First-principles data

* low-density a-InGaZnO4 (ρ = 5.53 g/cm³), O atom (bonded to 2 In and 1 Ga at 1.89 to 2.20 Å), melt-quench model no. 1, without defects: HSE06 on r²SCAN geometries (remark: such values missed their lab check; a learned potential made the glass) nuclear quadrupole coupling constant C_Q of ¹⁷O 5.33 MHz